| compound | symmetry | system | method | result |
|---|---|---|---|---|
| OsTlOCl4 | C2/m | 2D sheet, 2 layers | r2SCAN+rVV10 | mean NN distance 2.311 angstrom; thickness excluding van der Waals radii 8.942 angstrom; average layer-to-layer distance 5.635 angstrom |
| K2MgGeS4 | I-42m | (100)-oriented surface, 11.4 Å film | HSE | mean NN distance 2.505 angstrom; vertical distance between the film's topmost and bottommost nuclei 10.22 angstrom; shortest nearest-neighbor distance 2.221 angstrom |